Calculations on neutral Ta_Ti in TaNbTiN3 in P3 (36-atom supercell, referenced to the pure elements) with DFT-PBEsol yield a formation energy of 0.3 eV.

Calculations on neutral V_O in cubic ReO3 (supercell of 32 atoms, under rhenium-rich conditions) with DFT-r2SCAN yield a formation energy of 2.1 eV.

Calculations on neutral V_Mg (8-fold site) in Li4Mg3Cd in R-3m (32-atom supercell, referenced to the pure elements) with DFT-r2SCAN (remark: doubtful: it includes the strain energy of another functional's geometry) yield a formation energy of 0.7 eV.

Calculations on a neutral In-on-Ga antisite in In2GaNAs2 in P3m1 (24-atom cell, from the pure elements) with DFT-PBEsol yield a formation energy of 0.8 eV.

Calculations on neutral H_i in Ba4Ti2PtO10 in Cmce (34-atom supercell, referenced to the pure elements) with DFT-r2SCAN (remark: doubtful: it includes the strain energy of another functional's geometry) yield a formation energy of 0.8 eV.

With MACE-MPA-0 (machine-learned potential), we obtain for neutral V_Ge (site 2 of 2) in HfZrGe2O8 in I-4 (24-atom supercell, referenced to the pure elements) a formation energy of 10.4 eV.

Calculations on neutral V_C in Si4CGe3 in Amm2 (32-atom supercell, referenced to the pure elements) with MACE-MPA-0 (machine-learned potential) yield a formation energy of 0.8 eV.

Calculations on neutral V_O (site 3 of 3) in BaSr4O5 in Immm (30-atom supercell, referenced to the pure elements) with PBEsol+D3(BJ) (remark: doubtful: it includes the strain energy of another functional's geometry) yield a formation energy of 7.1 eV.

With RPBE, we obtain for neutral Cu_i in GeS in R3m (supercell of 32 atoms, under sulfur-rich conditions) (remark: doubtful: it includes the strain energy of another functional's geometry) a formation energy of 2.1 eV.

Calculations on neutral V_Ga (site 1 of 4) in Ga4Se3S in Imm2 (32-atom supercell, referenced to the pure elements) with optB88-vdW (remark: doubtful: it includes the strain energy of another functional's geometry) yield a formation energy of 2.2 eV.

Calculations on a neutral Sb-on-In antisite (next to 4 As) in In3As2Sb in P3m1 (24-atom cell, from the pure elements) with DFT-PBEsol (remark: doubtful) yield a formation energy of 1.4 eV.

With MACE-MPA-0 (machine-learned potential), we obtain for neutral V_C in Zr2CN in R-3m (28-atom supercell, referenced to the pure elements) a formation energy of 1.8 eV.

With PBE+D3(BJ), we obtain for neutral V_Sb (next to 2 Se and 4 Te) in Sb4SeTe5 in P-1 (30-atom supercell, referenced to the pure elements) a formation energy of 1.7 eV.

Calculations on neutral V_O (next to 3 Sc) in Y2ScAlO6 in P-6m2 (30-atom supercell, referenced to the pure elements) with SCAN (remark: doubtful: it includes the strain energy of another functional's geometry) yield a formation energy of 6.8 eV.

With DFT-PBE, we obtain for a neutral N vacancy in TiTaN2 in P-3m1 (36-atom cell, from the pure elements) a formation energy of 3.3 eV.

With DFT-PBEsol, we obtain for neutral V_Mo in TaW2Mo2N5 in P-6m2 (40-atom supercell, referenced to the pure elements) (remark: doubtful: it includes the strain energy of another functional's geometry) a formation energy of 0.1 eV.